compound; space group; method; V/N [Å³ per atom]
Nb₂ScTa₆; P-3m1, no. 164; PBEsol; 18